DFT results

## AlIn5N6 (No. 156), neutral missing indium atom (VIn) (site 4 of 5), 36 atoms per supercell
PBEsol0 results
remark: doubtful
calculated widest DOS gap near the Fermi level EF: 0.913 eV
calculated energy of the lowest unoccupied state relative to the highest occupied state: 0.913 eV

## Ti3Si5C8 (No. 160)
DSH+SOC results
calculated widest DOS gap near the Fermi level EF: 1.590 eV
calculated energy of the lowest unoccupied state relative to the highest occupied state: 1.590 eV